amorphous Al-Zr-La-O (cation ratio Al:Zr:La = 48:35:17) by r2SCAN+rVV10 (remark: a learned potential made the glass) → density ρ 4.715 g/cm³, elastic modulus 135 GPa, mean cation coordination number 5.68, bond length averaged over all bonds 2.086 Å, formation energy -3.49 eV/atom
melt-quenched amorphous Si–N–H (38 at.% Si, 29 at.% N and 33 at.% H, ρ = 2.060 g/cm³) by r2SCAN with HSE06's shift (remark: a learned potential made the glass; this method failed a lab check: refractive index) → refractive index at a wavelength of 633 nm 2.169
amorphous Ti52Hf36Al12 oxide by r²SCAN (remark: a learned potential made the glass) → zero-frequency dielectric constant 21.4
amorphous La80Zr20 oxynitride with 14% N by r2SCAN with HSE06's shift (remark: a learned potential made the glass) → calculated optical band gap (Tauc) 3.56 eV, refractive index at a wavelength of 633 nm 2.202